Computed values

According to PBEsol, TiCrSn2O8 (Immm) has a vL (polycrystal) of 7.694 km/s, a transverse acoustic velocity vT in polycrystalline form of 4.097 km/s and an elastic Debye temperature θD of 612.5 K.
According to PBEsol, TaNbPd4 (Pmmm) has a vL (polycrystal) of 5.186 km/s, a transverse acoustic velocity vT in polycrystalline form of 2.601 km/s and an elastic Debye temperature θD of 350.2 K.